thermal ALD of CoSi2 on Si-terminated CoSi2(111) from Co(EtCp)2, then SiHCl3, then H2, doses: 10 Pa for 2 s then 100 Pa for 10 s then 100 Pa for 10 s, with 5 s purges by a mean-field microkinetic model on r2SCAN+rVV10//rev-vdW-DF2 (worse than guessing on published processes) (remark: this model missed its lab check; growth from the precursor alone may be false; the model has no sink for the precursor's carbon, so any that stays limits growth; some by-products' volatility is assumed; no growth of CoSi2, with solid SiC favoured; that may be false, as this functional puts deposition too far uphill) -> net Co atom uptake per ALD cycle at 100 °C 0.00 atoms/nm², net Si atom uptake per ALD cycle at 100 °C 0.00 atoms/nm², net Co atom uptake per ALD cycle at 200 °C 0.00 atoms/nm², net Si atom uptake per ALD cycle at 200 °C 0.00 atoms/nm²
thermal ALD of CoSi on Co/Si-terminated CoSi(100) from Co2(CO)8, then SiCl4, then H2, doses: 10 Pa for 2 s then 100 Pa for 10 s then 100 Pa for 10 s, with 5 s purges by a mean-field microkinetic model on RPBE//rev-vdW-DF2 (worse than guessing on published processes) (remark: this model missed its lab check; growth from the precursor alone may be false; the model has no sink for the precursor's carbon, so any that stays limits growth; unlimited, CVD-like growth from an endless supply of gas, off the film's composition, with solid C favoured) -> net Co atom uptake per ALD cycle at 200 °C 30000 atoms/nm², net Si atom uptake per ALD cycle at 200 °C 0.00 atoms/nm², net Co atom uptake per ALD cycle at 300 °C 170000 atoms/nm², net Si atom uptake per ALD cycle at 300 °C 0.00 atoms/nm², net Co atom uptake per ALD cycle at 400 °C 160000 atoms/nm², net Si atom uptake per ALD cycle at 400 °C 0.00 atoms/nm²